Task: estimate the r²SCAN result for orthorhombic CoK2O2 (Ibam).
Answer: density 3.39 g/cm³ and cohesive energy 3.69 eV/atom

Q: What does r²SCAN give for SrRh2Ge2 (I4/mmm)?
A: The net magnetic moment is 0.0 μB/atom.